D022 vanadium trialuminide in I4/mmm, #139 (at 3 GPa) was studied in PBE, where its average v_F equals 2.172 10⁵ m/s.
Within rSCAN, trigonal MoWC₂ in P3̄m1, #164 (remark: doubtful) is found to have an average v_F of 3.685 10⁵ m/s.